the orthorhombic dibarium silicate (001) surface (Pnma, No. 62) (terminated by Ba over 2 O, from the bulk band edges) was studied in HSE06 hybrid DFT, where its ionisation energy equals 5.03 eV.
Within r2SCAN meta-GGA, the GeMn2S4 (100) surface (Pnma, No. 62) (terminated by Mn over 2 S, from the bulk band edges) is found to have an ionisation energy of 5.94 eV.
the O4SnTi (110) surface (Cmmm, No. 65) (terminated by O over Ti, from the bulk band edges) was studied in HSE06 hybrid DFT, where its ionisation energy equals 8.73 eV.
Within r2SCAN meta-GGA, the Cu2Na2S4Zr (20-1) surface (C2/m, No. 12) (terminated by Cu over Na, from the bulk band edges) is found to have an ionisation energy of 3.98 eV.
the Al2BaO7Sb2 (0001) surface (R32, No. 155) (terminated by half a layer of Ba over 3 O, from the bulk band edges) was studied in HSE06 hybrid DFT, where its ionisation energy equals 5.41 eV.
the O6PdPt2Zn (010) surface (Cmmm, No. 65) (terminated by half a layer of ZnPd over 2 O, from the bulk band edges) was studied in HSE06 hybrid DFT, where its ionisation energy equals 4.08 eV.
Within r2SCAN meta-GGA, the Be2F7LiNa2 (110) surface (P-42_1m, No. 113) (terminated by half a layer of Li over 2 F, from the bulk band edges) is found to have an ionisation energy of 8.80 eV.
the wurtzite-kesterite CZSiS (010) surface (terminated by CuZnS2 over SiS, from the bulk band edges) was studied in HSE06 hybrid DFT, where its ionisation energy equals 6.08 eV.
the olivine-type CaGaO4Y (301) surface (Pnma, No. 62) (terminated by O over O and Ga, from the bulk band edges) was studied in r2SCAN meta-GGA, where its ionisation energy equals 6.64 eV.
Within r²SCAN+U, the CoO8P2Sr2 (010) surface (P2_1/c, No. 14) (terminated by Sr over O, from the bulk band edges) is found to have an ionisation energy of 5.38 eV.
Within HSE06 hybrid DFT, the (101) surface of Al2MoO6 (P42/mnm) (ending in O over Al, O, O and Mo, from the bulk band edges) is found to have an ionisation energy of 7.60 eV.
Within HSE06 hybrid DFT, the C8H8Br2CoN2S2 (11-1) surface (C2/c, No. 15) (terminated by H over H and C, from the bulk band edges) is found to have an ionisation energy of 6.71 eV.
Within r²SCAN+U, the (011) surface of V(PO4)F (P-1) (ending in O over F and PO, from the bulk band edges) is found to have an ionisation energy of 7.60 eV.
the RbCON4H (011) surface (P-1, No. 2) (terminated by N over N and N, from the bulk band edges) was studied in HSE06 hybrid DFT, where its ionisation energy equals 6.72 eV.
Within r2SCAN meta-GGA, the (101) surface of MgZnO2 (I-42d) (ending in half a plane of O over Mg, O and Zn, from the bulk band edges) is found to have an ionisation energy of 6.19 eV.
Within HSE06 hybrid DFT, the AgGa4InTe8 (001) surface (C2, No. 5) (terminated by Te over AgGa, from the bulk band edges) is found to have an ionisation energy of 5.89 eV.